Simulation summary

crystal  symmetry  case  method  remark  result
sinoite (disilicon dinitride oxide)  -  V<sub>O</sub>–H<sub>i</sub>, in the q = -1 charge state  DFT (r2SCAN)  such values missed their lab check; the frozen core may make Si's shifts 10 to 20% too large  Si 2p BE(defective) − BE(pristine), initial state only, single atom, higher-valued of 2 kinds of site at 3.9 Å from the defect centre -0.54 eV; Si 2p E<sub>B</sub>(defective) − E<sub>B</sub>(pristine) in the initial-state picture for an atom 4.4 Å from the defect centre -0.78 eV
β-Si3N4  P63/m  Rh on Si's site, charge +1  DFT (r2SCAN)  such values missed their lab check; the frozen core may make Si's shifts 10 to 20% too large  Si 2p E<sub>B</sub>(defective) − E<sub>B</sub>(pristine) in the initial-state picture for an atom 2.9 Å from the defect centre 0.74 eV; Si 2p ΔBE (initial state, defective minus perfect crystal, 2-atom average at 3.0 Å from the defect center) 0.37 eV; average initial-state Si 2p core-level shift (CLS, binding-energy scale) from pristine bulk for 2 atoms in the shell 3.1 Å from the defect center, lower in value of the shell's 2 environments 0.40 eV; Si 2p BE(defective) − BE(pristine), initial state only, single atom, higher-valued of 2 kinds of site at 3.1 Å from the defect centre 0.64 eV; Si 2p ΔBE (initial state, defective minus perfect crystal, 2-atom average at 3.2 Å from the defect center) 0.43 eV
zincblende Si<sub>0.5</sub>Ge<sub>0.5</sub>  -  F<sub>i</sub>–O<sub>i</sub>, ordered alloy, q = -1  DFT (r2SCAN)  such values missed their lab check; one k-point can split like atoms by about 0.3 eV; the frozen core may make Si's shifts 10 to 20% too large  Si 2p E<sub>B</sub>(defective) − E<sub>B</sub>(pristine) in the initial-state picture for an atom 4.8 Å from the defect centre -0.29 eV; Si 2p E<sub>B</sub>(defective) − E<sub>B</sub>(pristine) in the initial-state picture for an atom 5.2 Å from the defect centre -0.45 eV
diamond cubic silicon  -  As<sub>Si</sub>–Zn<sub>Si</sub>, in the q = -1 charge state  DFT (r2SCAN)  such values missed their lab check; one k-point can split like atoms by about 0.3 eV; the frozen core may make Si's shifts 10 to 20% too large  Si 2p ΔBE (initial state, defective minus perfect crystal, 3-atom average at 2.9 Å from the defect center) -0.99 eV; Si 2p ΔBE (initial state, defective minus perfect crystal, 3-atom average at 3.0 Å from the defect center) 0.16 eV; average initial-state Si 2p core-level shift (CLS, binding-energy scale) from pristine bulk for 2 atoms in the shell 4.0 Å from the defect center, lower in value of the shell's 2 environments -0.39 eV; silicon 2p initial-state chemical shift in binding energy, referenced to the perfect lattice and averaged over the 5 atoms in the higher-valued of 2 distinct sets lying 4.0 Å from the centre of the defect -0.18 eV; Si 2p ΔBE (initial state, defective minus perfect crystal, 3-atom average at 4.8 Å from the defect center) -0.41 eV
4H-silicon carbide  P6<sub>3</sub>mc, no. 186  P<sub>Si</sub>–V<sub>C</sub>, 4H phase, charge state -1, on the C site coordinated by 4 Si at 1.89 Å and the Si site coordinated by 4 C at 1.89 to 1.90 Å  DFT (r2SCAN)  such values missed their lab check; the frozen core may make Si's shifts 10 to 20% too large  Si 2p E<sub>B</sub>(defective) − E<sub>B</sub>(pristine) in the initial-state picture for an atom 4.5 Å from the defect centre -0.52 eV
quartz (silica)  P3<sub>2</sub>21, no. 154  Al<sub>Si</sub>–Mg<sub>Si</sub>, in the q = -1 charge state  DFT (r2SCAN)  such values missed their lab check  Si 2p E<sub>B</sub>(defective) − E<sub>B</sub>(pristine) in the initial-state picture for an atom 4.6 Å from the defect centre -1.56 eV; O 1s E<sub>B</sub>(defective) − E<sub>B</sub>(pristine) in the initial-state picture for an atom 4.6 Å from the defect centre -0.93 eV